DFT results

compound, symmetry, theory, remark, result
YHf2Cu4Si4, "Immm, no. 71", DFT (r2SCAN), -, average Y Bader charge 1.59 e; average Hf Bader charge 1.59 e; average Cu Bader charge -0.37 e; average Si Bader charge -0.82 e
MnAgAu4Al2, "R-3m, no. 166", DFT (r2SCAN), -, NN Mn–Au separation 2.67 Å; NN Au–Al separation 2.71 Å; NN Ag–Au separation 2.81 Å
Y3Rh4Si4, "Immm, no. 71", DFT (r2SCAN), -, imaginary part of the interband dielectric function at 3 eV 8.8; imaginary part of the interband dielectric function at 5 eV 7.4
Y4N2S3, "Pnnm, no. 58", DFT (r2SCAN), -, average Y Bader charge 2.01 e; average N Bader charge -1.84 e; average S Bader charge -1.45 e
FrAu3Se2, "P-3m1, no. 164", r²SCAN+rVV10, -, theoretical bandgap energy 2.1 eV
C2H4BrN3, P21/c, r²SCAN+rVV10, -, B/G 2.27; speed of sound (longitudinal) 3.48 km/s; sound velocity v_T (shear mode) 1.83 km/s; Debye velocity 2.05 km/s; Debye temperature (Θ_D) 270 K; κ_min 0.78 W m-1 K-1
Ba3SrCa2Mo2O12, P-4m2, DFT (r2SCAN), -, heat of formation -2.9 eV per atom
ScHf2Co3, P4/mmm, DFT (r2SCAN), "metallic, and in good metals electrons carry most of the heat", B/G 1.68; speed of sound (longitudinal) 4.91 km/s; sound velocity v_T (shear mode) 2.83 km/s; Debye velocity 3.14 km/s; Debye temperature (Θ_D) 373 K; κ_min 0.93 W m-1 K-1